* RhPt3Zn4 (#123): HSEsol volume per atom 13.6 Å³ per atom
* AlGa2NAs2 (#44), ε = +2.25% along [100], all other strain components zero: DFT-r2SCAN (remark: doubtful: the gap is so narrow that the bands may be crossed or inverted) calculated energy gap 0.05 eV